LDA predicts that BaRh2Zn3 (space group No. 191) has a calculated energy band gap of 0.00 eV.

PET-OMat-S (machine-learned potential) predicts that V2Os (space group No. 164) has a polycrystalline shear modulus in the Voigt-Reuss-Hill approximation of 118.7 GPa, an E_VRH of 308.2 GPa, an elastic tensor component C11 of 403.1 GPa, an elastic tensor component C12 of 175.5 GPa, an elastic tensor component C13 of 183.2 GPa and an elastic tensor component C33 of 404.8 GPa.

HSE06 gives CoBi2O6 (space group P-31m) a min. optical phonon freq. at Γ (imag. as negative) of 50.68 1/cm.

r2SCAN+SOC predicts that Pd7Tl (space group No. 139) has an electronic DOS in a window of about ±0.2 eV centered on the Fermi energy of 1.251 states/eV per atom.

HSE06 predicts that Zr2SiGeO8 (space group No. 119) has a calculated minimum vertical band gap of 6.762 eV.

r2SCAN gives MgZn4Se3Te2 (space group No. 160) a mass density of 4.992 g cm⁻³, an average nearest-neighbor distance of 2.516 angstrom, an a-axis lattice constant of 4.169 angstrom, a c of 51.58 angstrom and a Mg-site bond length averaged over the 4 nearest neighbours of 2.716 angstrom.

PET-MAD-S 1.6 (machine-learned potential) predicts that Fr2AsCl5 (space group No. 107) has a polycrystalline shear modulus in the Voigt-Reuss-Hill approximation of 10.22 GPa, an E_VRH of 25.01 GPa, an elastic tensor component C11 of 25.87 GPa, an elastic tensor component C12 of 15.72 GPa, an elastic tensor component C13 of 7.37 GPa and an elastic tensor component C33 of 24.40 GPa.

r2SCAN0+SOC gives Y2LuAlO6 (space group No. 148) (+2% biaxial strain in the (10-10) plane, other dimensions held) a calculated minimum vertical band gap of 6.940 eV.